At the ωB97X-D3(BJ) level, the gas-phase insertion reaction of SiHCl with InF₃ giving In(SiHClF)F₂ shows a r(In–F) of the reacting bond in the first reactant of 1.92 Å, a BO_Mayer(In–F) of the reacting bond in reactant 1 of 0.91 and a Hirshfeld charge of In in the first reactant of 0.99 e.

At the RPBE ΔSCF on r²SCAN+rVV10 geometries level, a C atom (in C11H24HfN3, which has no bond to the surface; bonded to H, 2 C and Hf; one of 5 alike) of reacted HfCp(NMe2)3 (turned into C11H24HfN3 (with H from the slab, with no bond to the surface)) on TiN(111) with a complete O monolayer at the would-be N positions and 1/3 ML of H bound to O (at a coverage of 0.62/nm²) (remark: not checked against measurements; an idealized termination; other products may be lower; the hole is probably overscreened in this small cell; a charge-transfer final state, so the main line may lie higher) shows a core-level C 1s binding-energy shift (relative to C bonded to H, 2 C and Hf in gaseous HfCp(NMe2)3, after adding the adsorbate-free surface's work function) of -0.70 eV.

According to harmonic transition-state theory on optB88-vdW//rev-vdW-DF2, the decomposition of *(CH₃)₂NNH₂ to *N(CH₃)₂ and *NH₂ on CH₃-modified Ru(0001) (CH₃ coverage 5.9 nm⁻²) (supercell area of 1.02 nm²) (remark: the same calculation in rev-vdW-DF2 missed its lab check on clean surfaces' barriers; any barrier to entering the layer is left out; may be too fast, as any rise to the separated fragments isn't counted) has a log10 γ (reaction probability per gas-phase collision with the surface, no blocking by the layer, 300 °C) of -0.1.

At the r²SCAN+rVV10 level, the short-circuited Ru/wz-AlN/Ru heterostructure with all layers (0001)-oriented (8 cation planes thick, hcp Ru strained to fit the film, abrupt single-domain model, with 1/3 N added for each outermost cation at its top interface, polarized away from the top interface) (remark: not checked against measurements; sensitive to the k-mesh in the reference capacitor) shows a shift in the top-electrode electron injection barrier, referenced to the stoichiometric interface of -0.53 eV.